First-principles data

Nb<sub>6</sub>Re (R-3, No. 148) | PET-OMAD-S (machine-learned potential) | lowest ω<sub>opt</sub>(Γ) (< 0 if imaginary) 115.3 cm⁻¹
Mg<sub>2</sub>GePbP<sub>4</sub> (I-4, No. 82) | SevenNet-0 (machine-learned potential) | lowest ω<sub>opt</sub>(Γ) (< 0 if imaginary) 77.39 cm⁻¹